DFT results

PBEsol run on CaB2SiO6 in R-3, no. 148, S_O center, with 4.17% sulfur finished: calculated width of the largest electronic gap close to E_F = 4.394 eV, calculated highest occupied to lowest unoccupied eigenvalue gap = 4.394 eV
PBEsol run on CuAuBa2As2 in P-6m2, no. 187 finished: volume per atom = 25.5 Å3/atom
r2SCAN run on Co5La2B4 in Fmmm, no. 69 finished: density of states N(E) averaged over approximately E_F ± 0.4 eV = 0.431 states/eV per atom
OFR2 run on LaAu2Ge2 in I4/mmm, Ag substituting for Au, 1 in 10 (remark: doubtful: it includes the strain energy of another functional's geometry) finished: substitutional energy = 0.24 eV
PET-OMat-S (machine-learned potential) run on Cu2AgZnLi10 in C2, no. 5 finished: volume per atom = 15.5 Å3/atom
r2SCAN run on Sn2GeSi11 in Cm, no. 8 finished: lattice constant a = 6.875 angstrom, lattice constant b = 3.968 angstrom, c = 22.90 angstrom
HSE06 run on Zn2BiSbN4 in Pmn21 finished: mass density = 7.375 g/cm3, mean NN distance = 2.041 angstrom, lattice constant a = 7.384 angstrom, lattice constant b = 5.735 angstrom, c = 5.503 angstrom, average distance between Zn and its 4 nearest neighbours = 2.089 angstrom
r2SCAN run on L12 Pd3Ti, Na_Ti center, substitution level 1/8 (remark: doubtful) finished: density of states N(E) averaged over approximately E_F ± 0.4 eV = 0.344 states/eV per atom
HLE17 run on SmOF in R-3m finished: density of states N(E) averaged over approximately E_F ± 0.2 eV = 0.850 states/eV per atom, spin polarization around the Fermi energy = 100 %, maximum local spin moment = 5.095 Bohr magnetons
HSE06 run on SrRh2As2 in P21/c, (100) surface, 8.4 Å film finished: work function Φ = 4.09 eV
PBEsol run on AgCu2GaS4 in Pmn21 finished: volume per atom = 18.8 Å3/atom
r2SCAN run on Sc3YCNS2 in C2/m, no. 12 finished: formation energy from the elements = -1.85 eV per atom